| Compound | System | Functional | Remark | Defect diffusivity at 100 °C in charge state +2, as log10(D in cm²/s) | Defect diffusivity at 200 °C in charge state +2, as log10(D in cm²/s) | Defect diffusivity at 300 °C in charge state +2, as log10(D in cm²/s) | Defect diffusivity at 400 °C in charge state +2, as log10(D in cm²/s) |
|---|---|---|---|---|---|---|---|
| oxygen vacancy (V_O) in amorphous indium gallium zinc oxide with In:Ga:Zn = 1:3:6 | 154-atom supercell, sample 1 | DD-PBE0 + transition-state theory with r2SCAN prefactors | a learned potential made the glass; not checked against measurements | -24.2 | -19.2 | -15.8 | -13.5 |
| oxygen vacancy (V_O) in amorphous indium gallium zinc oxide with In:Ga:Zn = 4:1:1 | 174-atom supercell, sample 1 | HSE06 + transition-state theory with r2SCAN prefactors | a learned potential made the glass; not checked against measurements; the highest saddle's energy is only estimated | -20.4 | -16.3 | -13.6 | -11.6 |